Computed values

When boron incorporated on the silicon sublattice paired with a native carbon interstitial in 4H-carborundum (4H structure, net charge -1, Cs-symmetric geometry) is calculated with r²SCAN, the shortest B–C bond length at the defect is 1.482 Å and the total spin moment m_spin is 0 μ_B. When a substitutional boron impurity paired with the carbon interstitial in Si (elemental silicon) (charge state 0, C_2v symmetry) is calculated with r²SCAN, the B–C bond length at the defect (64-site supercell, single k-point) is 1.473 Å and the total spin moment m_spin is 1 μ_B.